{"compound": "Ti3Ni4Al2", "space_group": "P-3m1", "method": "r2SCAN", "G-modulus [GPa]": 57, "modulus of elasticity [GPa]": 154}
{"compound": "In2TeS2", "space_group": "Cc", "method": "r2SCAN+rVV10", "G-modulus [GPa]": 14, "modulus of elasticity [GPa]": 36}
{"compound": "AgHgS", "space_group": "C2/m, monoclinic", "method": "r2SCAN", "G-modulus [GPa]": 6, "modulus of elasticity [GPa]": 17}
{"compound": "CaBi2", "space_group": "Cmcm, orthorhombic", "method": "r2SCAN+rVV10", "G-modulus [GPa]": 21, "modulus of elasticity [GPa]": 55}